{"formula": "Co3Ru3Al5Ge", "sg": "Cmm2", "xc": "rSCAN", "average DOS within approximately ±0.4 eV of the Fermi level [states/eV per atom]": 0.448}